Simulation summary

Y3SeS2 [P-3m1], Y-site Sc (next to 6 S), 1 of 12 replaced / OFR2 (remark: doubtful: it includes the strain energy of another functional's geometry) / substitutional energy: 0.5 eV
U2Ir2Ga [P4/mbm] / DFT-r2SCAN / density of states N(E) averaged over approximately E_F ± 0.4 eV: 1.261 states/eV per atom / spin polarization near E_F: 46.18 % / maximum spin magnetic moment on a single atom: 1.754 Bohr magnetons
Y2Mg3SiGe [P-1] / DFT-r2SCAN / formation energy from the elements: -0.5 eV per atom
MoCu5 [P4/mmm], (110) surface, 3.6 Å film / DFT-r2SCAN / work function Φ: 4.6 eV
IrCo [P-6m2] / r2SCAN+rVV10 / density of states N(E) averaged over approximately E_F ± 0.2 eV: 0.804 states/eV per atom / mean magnitude of the group velocity on the Fermi surface: 4.166 10⁵ m/s / spin polarization near E_F: -26.35 % / maximum spin magnetic moment on a single atom: 2.112 Bohr magnetons
Pr2Pt2In [P4/mbm], (1 0 0)-oriented surface, film thickness 7.7 Å / DFT-PBEsol / avg. NN distance r_NN: 2.862 Å / extent of the slab's atomic coordinates along the surface normal: 6.350 Å / shortest interatomic distance: 2.855 Å
Ba2TaS2Se2 [I4/mmm], (0 0 1)-oriented surface, film thickness 16.1 Å / DFT-r2SCAN / density of states N(E) averaged over approximately E_F ± 0.2 eV: 0.496 states/eV per atom
Sc4PN3 [Pm-3m] / DFT-r2SCAN / isotropic shear modulus μ (Hill approximation): 124.5 GPa / Young's modulus E in the Hill approximation: 296.6 GPa / ν (Hill average): 0.192 / aggregate compressional wave velocity V_P: 9.128 km/s / transverse wave speed c_T in a polycrystalline solid: 5.638 km/s / Debye temperature from elastic constants: 779.4 K